{"compound": "Mg2ZnO3", "space_group": "P-3m1", "system": "+1.6% uniaxial strain along [0001]", "method": "r²SCAN", "remark": "without LO-TO splitting", "maximum zone-center phonon frequency (no LO-TO splitting) [cm^-1]": 629}